Q: What does r²SCAN+rVV10 give for phenol adsorbed on bare Si(100), with buckled dimers (p(2×2)) (associative (non-dissociative) adsorption at 0.85 nm⁻²)?
A: The largest change in C–C bond distance upon adsorption is 0.186 Å and the largest change in d(C–H) from the free to the adsorbed molecule is 0.011 Å.